Simulation summary

Formula; Symmetry; Case; Theory; Result
vacancy-ordered double perovskite cesium hexabromohafnate; -; -; rMS-RPBEl; computed band gap 3.6 eV
V4PS8; F-43m; Cr substituting for V, 1 in 8; PBEsol; substitution energy 0.6 eV